First-principles data

TiPtBe in Pnma by r2SCAN meta-GGA → formation energy -0.77 eV/atom
LaMoN$_{3}$ (lanthanum molybdenum nitride) in R3c, #161 by r2SCAN+rVV10 → formation energy -1.17 eV/atom
TlAl(SO4)2 in P-3m1 by HSE06 hybrid DFT → formation energy -1.76 eV/atom
La$_{4}$Fe$_{3}$O$_{12}$ (lanthanum iron oxide) in P$\bar{1}$, #2 by r2SCAN meta-GGA → formation energy -2.72 eV/atom
K$_{2}$CuF$_{4}$ (potassium copper fluoride) in P2$_{1}$/c, #14 by r2SCAN+rVV10 → formation energy -2.55 eV/atom
CmF4 in Imma by r2SCAN meta-GGA → formation energy -3.42 eV/atom
Pb$_{4}$CuO$_{4}$Br in C2/m, #12 by r2SCAN+rVV10 → formation energy -1.08 eV/atom
FeThTe in Pnma, no spin by r2SCAN+rVV10 → formation energy -0.46 eV/atom
InGaTe$_{2}$ (indium gallium telluride) in Cm, #8 by r2SCAN meta-GGA → formation energy -0.45 eV/atom
Cu$_{2}$MgBr$_{4}$ (copper magnesium bromide) in P$\bar{4}$2m, #111 by r2SCAN+rVV10 → formation energy -0.86 eV/atom
TlLuF$_{4}$ (thallium lutetium fluoride) in R$\bar{3}$m, #166 by DFT (PBE) → formation energy -3.25 eV/atom
Sr$_{2}$CoTcO$_{5}$ (strontium cobalt technetium oxide) in Pnma, #62 by r2SCAN+U → formation energy -2.32 eV/atom
Cs$_{3}$FeCl$_{5}$ (cesium iron chloride) in Cmcm, #63 by r2SCAN+U → formation energy -1.90 eV/atom
Ca(ClO$_{4}$)$_{2}$ in C2/m, #12 by r2SCAN meta-GGA → formation energy -0.67 eV/atom [expt.: Ca(ClO4)2 (Pbca): formation enthalpy -176.09 kcal/mol (298 K)]
Cr(OH)$_{2}$F·H$_{2}$O in P2$_{1}$, #4 by r2SCAN+U+rVV10 → formation energy -1.60 eV/atom
intermetallic Mg$_{2}$Ni$_{2}$In in P4/mbm, #127 by r2SCAN meta-GGA → formation energy -0.13 eV/atom
Pa(BH$_{4}$)$_{4}$ in I$\bar{4}$2m, #121 by r2SCAN+rVV10 → formation energy -0.18 eV/atom
CuFe$_{2}$O$_{4}$ (copper iron oxide) in R3m, #160 by r2SCAN meta-GGA → formation energy -1.34 eV/atom [expt.: CuFe2O4 (tetragonal, I41/amd): formation enthalpy -969 kJ/mol (298 K)]
Ca$_{3}$MgN (calcium magnesium nitride) in P2$_{1}$/m, #11 by r2SCAN meta-GGA → formation energy -0.53 eV/atom
RbLi₄F₅ in P4/nmm by r2SCAN0 → formation energy -3.14 eV/atom
intermetallic Y$_{3}$ZrRh$_{4}$ in P4/mmm, #123 by r2SCAN meta-GGA → formation energy -0.86 eV/atom
Al$_{2}$(CN$_{2}$)$_{3}$ in C2/m, #12 by r2SCAN+rVV10 → formation energy -0.54 eV/atom
SiBO$_{3}$F in P2$_{1}$, #4 by r2SCAN+rVV10 → formation energy -2.86 eV/atom
RbFePdF$_{6}$ (rubidium iron palladium fluoride) in Pnma, #62 by r2SCAN+U → formation energy -2.36 eV/atom